Computed values

r2SCAN+rVV10 gives individual Rh atom on a free-standing 1H-MoTe2 membrane with a single-atom Mo vacancy (at the site where it adsorbs) a Rh Bader charge of -0.23 e, a Hirshfeld magnetic moment of Rh of 0.00 μB, a net spin magnetization of 1 μB and a nearest-neighbor Rh–Te distance of 2.45 Å. rev-vdW-DF2 predicts that individual Rh atom on a free-standing 1H-TaS2 membrane with a single-atom Ta vacancy (at the site where it adsorbs) has a Rh Bader charge of 0.39 e, a Hirshfeld magnetic moment of Rh of 0.00 μB, a net spin magnetization of 0 μB and a nearest-neighbor Rh–S distance of 2.21 Å.